Bi4S3O4 (Amm2) | HSE06 (remark: doubtful) | mean electron effective mass: 0.46 electron masses
InMgAgS₃ (Cm) | HISS+SOC | mean electron effective mass: 0.23 electron masses
InLi₂LaO₄ (P-3m1) | rev-vdW-DF2 | mean electron effective mass: 0.38 electron masses
aluminum orthovanadate (AlVO₄) (Cmcm) | PBEsol (remark: doubtful) | mean electron effective mass: 2.27 electron masses
Ca₂CN₂BrI (Cm) | PBEsol (remark: doubtful: two programs disagree under PBEsol) | mean electron effective mass: 0.79 electron masses
CdNa₂I₄ (I-42m) | PBEsol | mean electron effective mass: 0.43 electron masses
BiGaTeSe (Cm) | optB86b-vdW (remark: doubtful: the gap is so narrow that the bands may be inverted) | mean electron effective mass: 0.15 electron masses
Tl2Ti2O7 (C2/m) | r2SCAN+D3(BJ)-ATM | mean electron effective mass: 0.77 electron masses
PbCs₂SeSO₈ (R3m) | r2SCAN | mean electron effective mass: 0.84 electron masses
KFrBrCl (P2/m) | mBEEF | mean electron effective mass: 0.42 electron masses
ScAlO3 (R3c) | PBEsol | mean electron effective mass: 2.66 electron masses
GaAuS₂ (I-42d) | r2SCAN | mean electron effective mass: 0.08 electron masses